At the r2SCAN+D4+SOC level, a (11-20) film of ZnSe (about 8 Å thick, with S for the outermost Se) shows an IP of 6.25 eV.